Calculated properties

When ZnPbTi4N2 (P-6m2) ((0001)-plane biaxial strain: +0.8%) is calculated with CHGNet 0.3.0 (machine-learned potential), the energy relative to the unstrained cell is 1.233 meV/atom and the mean in-plane stress, positive in tension is 1.554 GPa.
When Ge2As2Te5 (P-3m1) (+1.5% uniaxial strain along [0001], other dimensions held) is calculated with rev-vdW-DF2, the energy relative to the unstrained cell is 0.820 meV/atom and the uniaxial stress, positive in tension is 0.635 GPa.
When indium antimonide ((110)-plane biaxial strain: +1.6%) is calculated with TPSS, the energy relative to the unstrained cell is 3.433 meV/atom and the mean in-plane stress, positive in tension is 1.177 GPa.
We ran MACE-MPA-0 (machine-learned potential) on Sc2Se3 (Fddd) (+1.5% uniaxial strain along [001]) and found that its energy relative to the unstrained cell is 1.430 meV/atom and its uniaxial stress, positive in tension is 1.230 GPa.
We ran PBEsol on nickel digermanide (Cmce) ((010)-plane biaxial strain: +2%) (remark: doubtful) and found that its energy relative to the unstrained cell is 8.559 meV/atom.
We ran PET-OMat-S (machine-learned potential) on In7AlSb8 (Amm2) (-3% uniaxial strain along [010], other dimensions held) and found that its energy relative to the unstrained cell is 6.872 meV/atom and its uniaxial stress, positive in tension is -2.072 GPa.
We ran PET-OMat-S (machine-learned potential) on scheelite-type potassium pertechnetate ((001)-plane biaxial strain: +1.6%) and found that its energy relative to the unstrained cell is 0.831 meV/atom and its mean in-plane stress, positive in tension is 0.444 GPa.
We ran PET-OMat-S (machine-learned potential) on 15R-zinc sulphide (-1.5% axial strain in the [0001] direction) and found that its energy relative to the unstrained cell is 1.714 meV/atom and its uniaxial stress, positive in tension is -1.807 GPa.